At the r2SCAN meta-GGA level, Y2IrO6 (P42/mnm) (remark: without LO-TO splitting) shows a highest zone-center phonon frequency of 765 cm⁻¹.